Q: What does RPBE on r2SCAN geometries give for vacancy-mediated migration of potassium in cubic HfN (Fm-3m, No. 225) (on the Hf sublattice, in a pair with one Hf vacancy) (remark: not checked against measurements)?
A: The vacancy–solute binding energy, positive for attraction is 0.03 eV.

Q: What does HSE06 ΔSCF on r2SCAN+rVV10 geometries give for a surface N atom (bonded to 2 H and Ga, and to Ga of the adsorbate; donating 2 H bonds to N; level with the adsorbate-free surface's top heavy atom) beside the adsorbed product of the step N-GaMe2* + NH3 → N-GaMe(NH2)* + CH4 (earlier: GaMe3 binds at N-H and loses Me as CH4) on GaN(10-10) surface with every topmost Ga capped by one NH2 and every topmost N by one H (θ = 1.01 nm⁻²) (remark: its lab check passed, but had no case like this; the product may have lower forms)?
A: The N 1s binding energy (referenced to the vacuum level of the adsorbate-free surface, calibrated to one measured line) is 402.69 eV and the N 1s core-level shift with respect to the substrate line is 1.50 eV.

Task: estimate the transition-state theory on RPBE//r2SCAN+rVV10 result for the reaction SnH3* → SnH2* + H* (decomposition of an adsorbed fragment; the group's H moves to a surface Si atom that is three or more bonds from its site, and its Sn atom bonds to a surface Si atom that is two bonds from its site) at the two atoms of one dimer (Si-SnH3 and Si-H) on otherwise clean Si0.5Ge0.5(001)-(2×1) coherently strained to Si (−2.0% strain) (2.36 nm² surface cell) (remark: r2SCAN+rVV10 missed its lab check on barriers; a state with two lone dangling bonds may have a lower, spin-polarized form; one random arrangement of the alloy).
Answer: decadic logarithm of the kinetic constant for passing over the barrier, k in s⁻¹, at 400 °C 9.2, decadic logarithm of the kinetic constant for passing over the barrier, k in s⁻¹, at 600 °C 9.9, decadic logarithm of the kinetic constant for passing over the barrier, k in s⁻¹, at 800 °C 10.4 and decadic logarithm of the kinetic constant for passing over the barrier, k in s⁻¹, at 1000 °C 10.7

Task: estimate the r2SCAN+rVV10 result for the etch step (*N)2(*NH)TiF + HCl(g) → (*N)2TiClF···*NH2 (HCl adding across the Ti-N back bond (to *NH); Ti in place of the reacting Si atom) on β-phase Si3N4 (0001) surface functionalized with NH2 at 6.0 groups/nm² and NH at 6.0 groups/nm² (1.50 nm² surface cell).
Answer: ZPE correction to the reaction energy (separated reactants → product) 0.18 eV

Task: estimate the r2SCAN on HSE06 geometries result for the magnesium-nitrogen pair (MgAl–NO) in sapphire (Al2O3) (charge 0, spin 1, about C1 symmetry, nucleus: Mg with 5 O at 1.90 to 2.13 Å and 1 N at 2.30 Å, part of the defect, 2.3 Å from the atom with the most spin) (remark: the isotropic part lacks core polarization).
Answer: isotropic hyperfine constant a(²⁵Mg) 0.83 MHz and axial component b of the ²⁵Mg hyperfine tensor (A_∥ = A_iso + 2b) -0.57 MHz

Q: What does PW6B95-D3(BJ)//ωB97X-D3(BJ) give for the reactant complex (RC) of the protolysis W(NH2)3Cl3(g) + NH3(g) → W(NH2)4Cl2(g) + HCl(g) (total electron spin 0) (remark: not checked against measurements)?
A: The enthalpy relative to the separated reactants at 298 K is -29.7 kJ mol⁻¹.

Q: What does r2SCAN+rVV10 give for polar orthorhombic Hf0.5Zr0.5O2 (space group Pca2_1) with 3.12% of the cations replaced by Ba and 6.25% by Ta (no applied stress, one SQS realization with cell contents Zr15Hf14Ta2BaO64)?
A: The average AIM (Bader) charge of Ta is 3.04 e, the average AIM (Bader) charge of Hf is 2.73 e, the average AIM (Bader) charge of Zr is 2.69 e, the average AIM (Bader) charge of Ba is 1.54 e and the average AIM (Bader) charge of O is -1.35 e.

Task: estimate the G0W0@ωB97X-D3(BJ)//ωB97X-D3(BJ) result for gaseous In(allyl)2 (name: bis(allyl)indium) (remark: not checked against measurements).
Answer: electron binding energy of occupied level 1, numbered downward from the highest with degenerate levels taken together 6.8 eV, electron binding energy of occupied level 2, numbered downward from the highest with degenerate levels taken together 7.8 eV, electron binding energy of occupied level 3, numbered downward from the highest with degenerate levels taken together 8.3 eV, electron binding energy of occupied level 4, numbered downward from the highest with degenerate levels taken together 9.1 eV, electron binding energy of occupied level 5, numbered downward from the highest with degenerate levels taken together 9.6 eV and electron binding energy of occupied level 6, numbered downward from the highest with degenerate levels taken together 10.9 eV

Q: What does rev-vdW-DF2 give for a stack of two identically oriented WS2 monolayers gliding from the AbA BcB to the AbA CaC arrangement (compressed along the stacking direction at 2 GPa, stacking written bottom first, anions in caps) (remark: not checked against measurements)?
A: The τ_max for interlayer sliding is 856 MPa.

Q: What does DFT (r2SCAN) give for an N vacancy near the pseudomorphic Al0.25Ga0.75N/GaN(0001) interface (4.2 Å into the GaN from interface 1, the Ga face, (0001), of GaN against Al0.25Ga0.75N, total charge +1, reaction: the N vacancy + H2 → 2 H on its cations) (remark: one path at one site in one model; not checked against measurements)?
A: The forward reaction barrier is 0.12 eV, the E_a,rev is 1.92 eV and the reaction energy, ΔE is -1.80 eV.

Task: estimate the LAK on r2SCAN geometries result for an O atom (bonded to 1 Ga and 3 Zn; 3.37 Å from the defect) at an O vacancy holding one H (charge +1; as H on metal; the missing O was bonded to 2 Ga and 1 Zn; nearest metals Zn at 1.9 Å, Ga at 2.0 Å, Ga at 2.4 Å, Zn at 3.2 Å and Ga at 3.3 Å) in gallium zinc oxide (amorphous, 1 Ga per 2 Zn) (remark: such values missed their lab check; a learned potential made the glass).
Answer: oxygen-17 quadrupolar coupling C_Q 1.90 MHz

Task: estimate the optB88-vdW//rev-vdW-DF2 result for adsorbed atomic H on Si-terminated Mo3Si(110) precovered with 8.9 × 10¹⁴ C atoms/cm² (surface cell area 1.35 nm²) (remark: the same calculation in rev-vdW-DF2 missed its lab check on clean surfaces; the surface itself rearranges; may include a further rebuilding of the surface).
Answer: formation energy E_f with respect to gaseous H2 -0.63 eV and weakening of adsorption relative to the clean surface (positive if weaker) -0.61 eV

Q: What does DD-PBE0 give for H at an interstitial site in amorphous In-Sn-Zn oxide (In:Sn:Zn = 4:1:1 at. ratio) (simulation cell of 150 atoms, sample ID 5, Fermi level at the conduction band bottom, energies vs. ½H2) (remark: a learned potential made the glass; not checked against measurements; includes a lasting rearrangement of the glass)?
A: The formation energy of the charge -1 defect at its most stable site as an OH group with two electrons trapped alongside is -0.11 eV.

Task: estimate the rev-vdW-DF2 result for a single Re adatom on bare GaAs(110) (unreacted with the surface) (remark: the same calculation in r2SCAN+rVV10 missed its lab check).
Answer: E_bind vs. free atom (> 0 if bound) 4.00 eV

Task: estimate the DFT (r2SCAN) result for a Ga atom (bonded to 4 O; 3.45 Å from the defect) at an O vacancy holding one H (charge +1; as H on metal; the missing O was bonded to 1 Ga and 2 Zn; nearest metals Zn at 1.6 Å, Zn at 1.9 Å, Ga at 2.8 Å, Ga at 3.2 Å and Ga at 3.4 Å) in gallium zinc oxide (amorphous, 1 Ga per 1 Zn) (remark: such values missed their lab check; a learned potential made the glass; includes a lasting rearrangement of the glass).
Answer: nuclear quadrupole coupling constant C_Q of ⁷¹Ga 19.4 MHz and η (EFG) 0.23

Task: estimate the LAK on r2SCAN geometries result for the Fd-3m germanium host with vanadium impurities at 3.12% occupancy of the Ge site (1.4×10²¹ cm⁻³) (periodic dopants in charge state q = 0, undoped lattice parameters from r2SCAN, w/o SOC, CB edge taken as E_c(L)) (remark: not checked against measurements).
Answer: mean energy of the majority-spin V d level in the conduction band above the valence band edge 1.27 eV, onset of the majority-spin V d-derived states in the conduction band above the VBM 0.87 eV, top of the V d level in the majority-spin channel of the conduction band above the valence band maximum 1.59 eV, occupancy of the V d level in the conduction band, majority spin 0.0 % and V site-projected fraction of the majority-channel V d-like CB states 54 %